DFT results

[LDA] MnCoNi2 (Pmmm) (remark: not the ground state): density of states within about 0.2 eV of the Fermi level = 1.123 states/eV per atom, spin polarisation near the Fermi level = 4.29 %, largest spin moment on one atom = 2.813 μB
[PBEsol] NbTaHfC3(010) (Imm2), film 9.0 angstroms in thickness: density of states within about 0.2 eV of the Fermi level = 0.226 states/eV per atom
[PBEsol] SnSb2S2Te2 (R-3m), (10-11) surface, 3.5 Å film: density of states within about 0.2 eV of the Fermi level = 0.395 states/eV per atom
[PBEsol] Ti2HfN3 (I4/mmm): density of states within about 0.2 eV of the Fermi level = 0.352 states/eV per atom, shear modulus (Hill average) = 183.1 GPa, Young's modulus (Hill average) = 452.7 GPa, elastic constant C11 = 542.3 GPa, elastic constant C12 = 223.8 GPa, elastic constant C13 = 116.0 GPa
[PBEsol] Ga3Ti, (100)-oriented slab, about 8 Å thick, with silicon in place of the outermost gallium: density of states within about 0.2 eV of the Fermi level = 0.452 states/eV per atom
[LDA] MoTiN2(11-20) (P-3m1), film 9.9 angstroms in thickness: density of states within about 0.2 eV of the Fermi level = 0.474 states/eV per atom
[PBE] MoHfN2 (P-6m2): density of states within about 0.2 eV of the Fermi level = 0.281 states/eV per atom, mean Fermi velocity = 2.322 10⁵ m/s
[r2SCAN] fcc Cu: density of states within about 0.2 eV of the Fermi level = 0.286 states/eV per atom, mean Fermi velocity = 11.38 10⁵ m/s
[PBEsol] Pd3Gd(111) (Pm-3m), film 7.1 angstroms in thickness: density of states within about 0.2 eV of the Fermi level = 0.443 states/eV per atom, largest spin moment on one atom = 6.787 μB
[PBE] FeSb2, (010)-oriented slab, roughly 13 angstroms thick (remark: doubtful): density of states within about 0.2 eV of the Fermi level = 0.625 states/eV per atom
[PBE] CuCoSi2(010) (Pmn21), film 5.2 angstroms in thickness: density of states within about 0.2 eV of the Fermi level = 0.746 states/eV per atom
[WC] FeB-type TiSi(001) (Pnma), film 10.0 angstroms in thickness: density of states within about 0.2 eV of the Fermi level = 0.866 states/eV per atom